Calculated properties

Compound, Case, Method, Remark, "q (E_VBM ≤ E_F ≤ E_CBM, InAs) [e]"
In vacancy near the HfO2/InAs(001) interface with In termination, "within the InAs layer, 0.2 Å from its lower (001) face (cation-terminated) adjoining HfO2 at interface 2, first shell 2 As + 3 O", DFT (r2SCAN), one site in one model; shallow levels aren't counted; includes a wider rearrangement of the stack; the defect moves or rebonds away from this site, 1